Computed values

1. NbB2 in P6/mmm, No. 191, single additional Na atom, having replaced one B by kick-out, that B pushed off its site: r²SCAN Na magnetic moment 0 μB, V_rel 22.5 Å3, minimum Na-B distance 2.08 angstrom, minimum Na-Nb distance 2.59 angstrom